Computed values

r²SCAN run on ferberite (FeWO4) (P2/c) finished: ⟨dNN⟩ (Fe site, 6-fold coordination) = 2.081 Å
r²SCAN+rVV10 run on WFeS2Se2 (C2/m) finished: ⟨dNN⟩ (Fe site, 6-fold coordination) = 2.454 Å